Compound; Symmetry; System; Method; Remark; Result
intermetallic Pd₄AuSn; C2/m; -; DFT-PBEsol; -; V/N 15.7 Å³ per atom
ordered Zr₀.₅Ti₀.₅SnTe₄; Cm; -; optB88-vdW; doubtful: the gap is so narrow that the bands may be crossed or inverted; theoretical bandgap energy 0.08 eV
calcium zinc oxide (CaZnO₂); P3₁21; (101̄0) surface, 11.0 Å film; HISS; -; theoretical bandgap energy 4.46 eV
lanthanum tin selenide (LaSnSe); I4/mmm; (100) surface, 4.2 Å film; DFT-HSE06; -; E_vac − EF 4.59 eV